Simulation summary

Formula; Space group; Functional; Atomic volume [Å³ per atom]
TaRuNiO₆; No. 31; r²SCAN+U; 10.9